{"compound": "HfZrCuSi4", "space_group": "Cmcm", "method": "DFT (r2SCAN)", "enthalpy of formation [eV per atom]": -0.56}
{"compound": "LuTiO3Br (001) surface", "space_group": "C2/m", "method": "DFT (r2SCAN)", "surface energy γ [J m⁻²]": 0.19}
{"compound": "SrNi2Ir3 (21-31) surface", "space_group": "P6/mmm", "system": "no spin", "method": "DFT (r2SCAN)", "E_vac − E_F [eV]": 4.13}
{"compound": "LaRhGe3", "space_group": "I4mm", "method": "DFT (r2SCAN)", "bulk modulus B_0 [GPa]": 105}
{"compound": "Au4ZnIn2Sn3", "space_group": "P3m1", "method": "DFT (r2SCAN)", "shear elastic modulus [GPa]": 17, "E [GPa]": 47}
{"compound": "CdTiNb2O8", "space_group": "P2", "method": "the study of doping limits (r²SCAN, against HSE06's band edges)", "p-type pinning energy relative to the VBM [eV]": 2.31}
{"compound": "BaGdO2", "space_group": "R-3m", "system": "C in an interstitial position", "method": "DFT (r2SCAN)", "change in total cell magnetisation on addition of one carbon atom [Bohr magnetons]": 0.11}
{"compound": "Ca3Al8IrO16", "space_group": "Cm", "method": "DFT (r2SCAN)", "enthalpy of formation [eV per atom]": -3.00}
{"compound": "Sc2MoO6", "space_group": "P42/mnm", "method": "r²SCAN+rVV10", "enthalpy of formation [eV per atom]": -3.11}
{"compound": "HfRuGa", "space_group": "P-62m", "system": "(10-11) surface", "method": "the study of adsorption in HSE06+D4 (starting from r²SCAN's structures)", "energy change on hydrogen adsorption using the HSE06 hybrid functional with Grimme's D4 dispersion [eV]": -1.267}
{"compound": "RuB", "space_group": "P-6m2", "system": "(20-21) surface", "method": "r²SCAN+rVV10", "surface energy γ [J m⁻²]": 3.47}
{"compound": "AgAlSnS4 (211) surface", "space_group": "P4322", "method": "DFT (r2SCAN)", "remark": "perhaps lowered by a distortion", "surface energy γ [J m⁻²]": 0.49}
{"compound": "Li4MnW3O12", "space_group": "P2", "method": "r²SCAN+U", "max. atomic moment [Bohr magnetons]": 4.14, "magnetisation μ_0M [T]": 0.00, "lowest energy among non-FM spin configurations, referenced to FM [meV per magnetic atom]": -1}
{"compound": "Ag2HgSiSeS3", "space_group": "Cm", "system": "P-for-S substitution", "method": "the study of a defect (r²SCAN, against HSE06's band edges)", "defect formation energy E_f (E_F at midgap, most favorable chemical potentials) [eV]": 0.99, "defect formation energy at mid-gap on the lowest-energy site under the most favorable growth conditions [eV]": 0.84}
{"compound": "Y2Al", "space_group": "Pnma", "method": "DFT (r2SCAN)", "bulk modulus B_0 [GPa]": 57}
{"compound": "Sr3MoO6", "space_group": "R-3", "method": "hybrid DFT (HSE06)", "net magnetic moment μ [μB per atom]": 0.00}
{"compound": "SrS2", "space_group": "I4/mcm", "method": "HSE06 with spin-orbit coupling where it matters, averaged at 300 K, over all directions", "avg. m_h* at the HSE06 level [m0]": 0.52}
{"compound": "CuIn3P2S2 (001) surface", "space_group": "P-4m2", "method": "r²SCAN+rVV10", "surface energy γ [J m⁻²]": 0.42}
{"compound": "Ta2Nb3C4", "space_group": "C2/m", "system": "O in an interstitial position", "method": "DFT (r2SCAN)", "binding energy for single-O insertion [eV]": 3.07, "ΔV_rel(O_i) [Å³]": 3.3, "change in total cell magnetisation on addition of one oxygen atom [Bohr magnetons]": 0.00}
{"compound": "Bi4TeS5", "space_group": "C2/m", "method": "hybrid DFT (HSE06)", "calculated electronic band gap [eV]": 1.03}
{"compound": "Zn16Si17Sb31", "space_group": "C2", "system": "no spin", "method": "HSEsol", "enthalpy of formation [eV per atom]": -0.01}
{"compound": "Cu2NiO3", "space_group": "Pmmn", "system": "(100) surface, slab: large", "method": "DFT (r2SCAN)", "E_ads(H) from r2SCAN [eV]": -0.86}
{"compound": "Fe3Pt2", "space_group": "I4/mmm", "method": "DFT (r2SCAN)", "ρ [g/cm^3]": 13.58, "energy relative to competing phases [meV atom⁻¹]": 26, "cohesion energy [eV per atom]": 5.33, "total DOS at the Fermi energy [per eV per atom]": 0.55}
{"compound": "cubic double perovskite Ba2YBiO6", "method": "r²SCAN+rVV10", "ρ [g/cm^3]": 7.04, "energy relative to competing phases [meV atom⁻¹]": 7, "cohesion energy [eV per atom]": 5.59}
{"compound": "In3AlN4", "space_group": "Cm", "system": "B in an interstitial position", "method": "DFT (r2SCAN)", "remark": "may include the filling of a band", "binding energy for single-B insertion [eV]": -1.96}
{"compound": "Cd8ZnBe7O16", "space_group": "I-4", "method": "r²SCANh", "enthalpy of formation [eV per atom]": -1.92}
{"compound": "Ca2Ag3Zn", "space_group": "Cm", "method": "DFT (r2SCAN)", "cell volume per atom [Å³ per atom]": 22.4}
{"compound": "Ti3NiC", "space_group": "Cmcm", "method": "DFT (r2SCAN)", "enthalpy of formation [eV per atom]": -0.60}
{"compound": "TaMoN", "space_group": "P4/nmm", "method": "DFT (r2SCAN)", "equilibrium crystal shape (ECS) elongation": 1, "flatness of the minimum-surface-energy crystal shape": 1.74, "Wulff area ratio A_{hkl}/A_total for the dominant form [%]": 46.5, "⟨γ⟩_Wulff [J m⁻²]": 2.10, "E_f of a 5 nm nanoparticle [eV per atom]": -0.649, "sphericity (Wulff construction)": 0.82}
{"compound": "BaIr2Sb2", "space_group": "P21/m", "method": "DFT (r2SCAN)", "enthalpy of formation [eV per atom]": -0.58}
{"compound": "AgCdAlTe3", "space_group": "Cc", "method": "hybrid DFT (HSE06)", "calculated minimum direct band gap [eV]": 1.62, "calculated band gap in the presence of spin-orbit coupling [eV]": 1.45}
{"compound": "KInO2", "space_group": "R-3m", "method": "DFT (r2SCAN)", "net magnetic moment μ [μB per atom]": 0.00}